DFT results

Crystal & Space group & Case & Method & Result \\
\hline
Al1 B2 P3 & Pmm2 & - & r2SCAN & lattice parameter a 3.392 Å; unit-cell edge length b 10.33 Å; c 4.949 Å \\
Cu2HfS2Se & C2/m & - & HSE06 & lattice parameter a 18.78 Å; unit-cell edge length b 3.799 Å; c 6.877 Å; density 6.119 g/cm3; mean distance to the closest neighbouring atom 2.340 Å; lattice angle β of the conventional cell 96.91 degrees \\
Au2 Pt1 Y1 & I4/mmm & - & r2SCAN & lattice parameter a 4.118 Å; c 8.865 Å; density 14.97 g/cm3; mean distance to the closest neighbouring atom 2.912 Å; closest atom–atom distance 2.912 Å \\
Al1 B1 Ga4 P6 & P3m1 & - & r2SCAN & lattice parameter a 3.762 Å; c 18.51 Å \\
C3 Hf2 V1 & I4/mmm & - & r2SCAN & lattice parameter a 3.196 Å; c 13.38 Å \\
Co3 Ni1 & I4/mmm & zinc substituting for cobalt (site 2 of 2), substitution level 1/24 & r2SCAN & lattice parameter a 3.528 Å; c 6.911 Å; mean dopant-site bond length (CN = 12) 2.515 Å; ΔV_atom/V_atom 0.632 % \\
γ-Nb4N3 & I4/mmm & Cd substituting for Nb (5-fold site), 1 in 20 & r2SCAN & lattice parameter a 4.415 Å; c 8.618 Å; mean dopant-site bond length (CN = 5) 2.418 Å; ΔV_atom/V_atom 0.893 % \\
Al3 Ga8 & C2/m & - & r2SCAN & lattice parameter a 8.889 Å; unit-cell edge length b 3.997 Å; c 11.05 Å; density 5.632 g/cm3; mean distance to the closest neighbouring atom 2.813 Å; lattice angle β of the conventional cell 106.5 degrees \\
Ba2 Ge1 Mg4 Sn3 & C222 & - & r2SCAN & lattice parameter a 6.841 Å; unit-cell edge length b 6.878 Å; c 12.04 Å \\
Ag2 In1 Mg1 & Fm-3m & cadmium substituting for silver, substitution level 1/16 & r2SCAN & lattice parameter a 6.711 Å; mean dopant-site bond length (CN = 8) 2.965 Å; ΔV_atom/V_atom 0.932 % \\
MgZn5S5Se & P3m1 & - & HSE06 & lattice parameter a 3.895 Å; c 19.11 Å \\
Al1 Te2 Zr6 & P31m & - & r2SCAN & lattice parameter a 7.597 Å; c 3.983 Å \\